Simulation summary

HfPtCuIn (space group F-43m) by GGA-PBEsol -> bulk modulus 167 GPa
Ti3Co3GeSi2 (space group P-6, #174) by SevenNet-0 (machine-learned potential) -> bulk modulus 167 GPa
intermetallic Y2Zn2Pb (space group P4/mbm, #127) by r²SCAN -> bulk modulus 68 GPa
gallium antimonide GaSb (space group Cmcm, #63) by r²SCAN (remark: doubtful: it relaxed to a cell whose proportions differ from the given one's by over 8%) -> bulk modulus 33 GPa; vs experimental value: GaSb (F-43m): bulk modulus 56.43 GPa
MgP2O6 (space group P-31m), on the lattice of MgAs2O6 by GGA-PBEsol -> bulk modulus 85 GPa
sodium vanadium telluride Na3VTe4 (space group R3m, #160) by GGA-PBEsol -> bulk modulus 21 GPa
intermetallic NbPt6Sn (space group P4/mmm, #123) by GGA-PBEsol -> bulk modulus 244 GPa
ordered Sr0.5Ca0.5PdCd2Si (space group C2, #5) by PET-OMAD-S (machine-learned potential) -> bulk modulus 66 GPa
intermetallic CaZnGa3 (space group I-4m2, #119) by GGA-PBEsol -> bulk modulus 64 GPa
NbRuMo4 (space group Cmmm) by SevenNet-0 (machine-learned potential) -> bulk modulus 243 GPa
Ga5P2BiSb2 (space group R3m, #160) by SevenNet-0 (machine-learned potential) -> bulk modulus 44 GPa
intermetallic Ta2NbW5 (space group Amm2, #38) by PET-OMAD-S (machine-learned potential) -> bulk modulus 245 GPa
Sr5Bi2OTe (space group P4/mmm, #123) by GGA-PBEsol -> bulk modulus 39 GPa
vanadium nickel nitride V3NiN (space group Pm-3m, #221), constrained to the V3PtN lattice by BEEF-vdW -> bulk modulus 183 GPa
In2ZnSiO4 (space group C2/m, #12) by MACE-MPA-0 (machine-learned potential) -> bulk modulus 120 GPa
hafnium copper silicide HfCuSi2 (space group P4/nmm, #129) by SevenNet-l3i5 (machine-learned potential) -> bulk modulus 144 GPa